DFT results

With r²SCAN+SOC, we obtain for In substituting for Si in Hf3Ni4Ge2Si2 (C2/m) (1 in 6) a density of states within about 0.4 eV of the Fermi level of 0.376 states/eV per atom.
Calculations on a (0001)-oriented slab of Mn2Ga2Sn (about 15 Å thick (on the ordered crystal's own axes), with Cd for the outermost Ga) with r²SCAN yield a net magnetic moment of 1.2 μB/atom.
Calculations on a neutral Cr antisite on the Al site (Cr_Al) in CrAl (No. 227) (32-atom cell, Cr-rich) with optB88-vdW (remark: doubtful: it includes the strain energy of another functional's geometry) yield a formation energy of 0.1 eV.
With vdW-DF3-opt2, we obtain for the (110) surface of Ta8Cr (I4/mmm) (13.8 Å film) a density of states within about 0.2 eV of the Fermi level of 1.305 states/eV per atom.